Computed values

[r²SCAN+rVV10, with independent particles] Ir₂Te₅ in P1̄, gap: HSE06: thickness for an optical density of 3 at 193 nm = 56 nm, film's refractive index n at 193 nm = 1.60, film's extinction coefficient k at 193 nm = 1.93
[r2SCAN] TiMoC₂ in P6₃/mmc: volume = 10.1 Å³ per atom